Q: What does r2SCAN+rVV10 give for WF6 adsorbed on pristine Co(0001) (slab cell with a surface area of 0.84 nm²)?
A: The adsorption energy of the intact molecule, negative when bound is -0.83 eV.

Q: What does r²SCAN give for an O vacancy near the interface of SiO2 on Si0.75Ge0.25(001) strained to Si (4.5 Å into the amorphous SiO2 from interface 2, at a site bonded to 2 Si, Fermi level at the VBM of Si0.75Ge0.25, against O2 molecules) (remark: one site in one model; not checked against measurements)?
A: The defect formation energy E$_{f}$ for q = +1 is 8.19 eV and the defect formation energy E$_{f}$ for q = 0 is 5.90 eV.

Task: estimate the r2SCAN on HSE06 geometries result for a complex of aluminum on the gallium site and an interstitial fluorine atom in monoclinic ZnGaInO$_{4}$ (space group P2/m) (Ga and Zn ordered in rows, charge 0, spin 1/2, about C1 symmetry, nucleus: In with 6 O at 2.14 to 2.25 Å, 4.94 Å from the atom with the most spin) (remark: the sign means little, as η is near 1).
Answer: ¹¹⁵In nuclear quadrupole coupling constant -161 MHz

Q: What does r²SCAN give for an O atom (bonded to 1 In and 2 Ga; 3.99 Å from the defect) at interstitial H (charge -1; as a hydroxyl; nearest metals Ga at 2.3 Å, In at 2.5 Å, Ga at 2.6 Å, In at 2.8 Å and Ga at 2.9 Å) in a-InGaZnO (In:Ga:Zn = 1:2:1) (remark: not checked against measurements; a learned potential made the glass; it may ionize in a larger cell; metals trap two of the electrons, and in HSE06 such forms are almost never as stable as charge +1; includes a lasting rearrangement of the glass; without the cell's charged background, about 0.2 eV higher per unit of positive charge; with the core hole its sign may differ)?
A: The O 1s binding energy shift in the initial-state approximation, relative to the O mean in the pristine film is -0.27 eV and the defect-induced initial-state shift in the O 1s binding energy of the same atom is -0.45 eV.

Q: What does rev-vdW-DF2 give for CH$_{3}$C(CH$_{2}$)N* dissociation to CH$_{3}$C(CH)N* + H* on the NiAl(110) surface exposing both Al and Ni (remark: not checked against measurements)?
A: The reaction energy with each species adsorbed separately is 0.14 eV.

Q: What does HSE06 on r2SCAN geometries give for an In atom (bonded to 5 O at 2.06 to 2.27 Å) in amorphous In-Ga oxide (In:Ga = 1:1) (defect-free, quenched sample 4) (remark: such values missed their lab check, which had only other elements; a learned potential made the glass; the sign means little, as η is near 1)?
A: The ¹¹⁵In C_Q is 141 MHz.

Task: estimate the harmonic transition-state theory on rev-vdW-DF2 result for the reaction HCHO* → CH2* + O* on Si-terminated ZrSi2(021) (axes c < a < b) (remark: this method missed its lab check on barriers).
Answer: decadic logarithm of the forward rate coefficient in s⁻¹ at 200 °C 6.7, decadic logarithm of the forward rate coefficient in s⁻¹ at 300 °C 7.8, decadic logarithm of the forward rate coefficient in s⁻¹ at 400 °C 8.6, log10(k$_{rev}$/s⁻¹) at 300 °C, per site at unit coverages -5.4 and log10 of the reactive sticking probability at 300 °C 0.0

Q: What does transition-state theory on r2SCAN+rVV10 give for the reaction SiH4(g) + Cl* → H* + SiH3Cl(g) (exchange with a surface group; the two bonds swap partners) at a surface Si atom that is rebonded to a step on Si(001)-(2×1):Cl with rebonded SB steps (lateral cell area of 4.73 nm²) (remark: not checked against measurements)?
A: The log10(rate/s⁻¹) per free site from the gas at 1 Torr, 400 °C is -7.8, the log10(rate/s⁻¹) per free site from the gas at 1 Torr, 600 °C is -5.2, the log10(rate/s⁻¹) per free site from the gas at 1 Torr, 800 °C is -3.6, the log10(rate/s⁻¹) per free site from the gas at 1 Torr, 1000 °C is -2.4 and the log10 of the rate constant in s⁻¹ from the adsorbed state at 400 °C is -0.2.

Q: What does HSE06+rVV10 on r2SCAN+rVV10 geometries give for one palladium atom on an unsupported 1H-phase MoSe$_{2}$ monolayer with one selenium vacancy on the upper side (as adsorbed, incident from above, supercell with 80 atoms in the sheet)?
A: The highest occupied level relative to vacuum on the atom side is -5.72 eV and the lowest unoccupied eigenvalue aligned to the electrostatic vacuum potential on the atom's side is -4.01 eV.

Task: estimate the r²SCAN result for H interstitial in 4:1:1 (In:Ga:Zn) amorphous In-Ga-Zn oxide (number of atoms: 174, sample index: 5) (remark: a learned potential made the glass; not checked against measurements).
Answer: mean energy over all O sites relative to the most stable form found, charge +1 0.88 eV and standard deviation of the O-site energies, all sites, +1 charge state 0.36 eV

Task: estimate the r2SCAN-D4//rev-vdW-DF2 result for solid Ir(C5Me5)(allyl)(C2F5) (C2F5 has SMILES F[C-](F)C(F)(F)F) (P-1 molecular crystal with 4 formula units in the primitive unit cell) (remark: the same calculation in rev-vdW-DF2 missed its lab check on differences between like compounds).
Answer: static-lattice sublimation energy 111.8 kJ mol⁻¹, sublimation enthalpy at 298 K, estimated as the static lattice energy magnitude minus 2RT 106.9 kJ mol⁻¹ and change in D4 dispersion energy on sublimation (static, gas minus crystal) 64.0 kJ mol⁻¹

Task: estimate the r2SCAN with spin–orbit coupling result for hexagonal TaB$_{2}$ (remark: not checked against measurements).
Answer: areal ballistic conductance for transport normal to the (0001) plane 1.30 ×10¹⁵ S/m², areal ballistic conductance for transport normal to the (10-10) plane 1.24 ×10¹⁵ S/m², areal ballistic conductance for transport normal to the (11-20) plane 1.25 ×10¹⁵ S/m², areal ballistic conductance for transport normal to the (10-11) plane 1.26 ×10¹⁵ S/m² and mean ballistic G/A, averaged over all planes 1.26 ×10¹⁵ S/m²